tetragonal Ta4Ir4Al7Pb (space group I4/mmm), middle pair | CHGNet 0.3.0 (machine-learned potential) | interaction energy of the pair (negative for attraction): -0.073 eV
YIn7P8 (space group Fmmm), close pair | MS0 (remark: doubtful: it includes the strain energy of another functional's geometry) | interaction energy of the pair (negative for attraction): -0.055 eV
Ag2Cd4Tl2S7Cl (space group P1), middle pair | DFT-LDA (remark: doubtful: it includes the strain energy of another functional's geometry) | interaction energy of the pair (negative for attraction): -0.872 eV
monoclinic In6Al5GeP10Sb2 (space group Cm), close pair | PET-MAD-S 1.6 (machine-learned potential) | interaction energy of the pair (negative for attraction): 0.160 eV